Al₂Si₃₄C₃₅O (Amm2) was studied in r²SCAN, where its formation energy equals -0.34 eV/atom.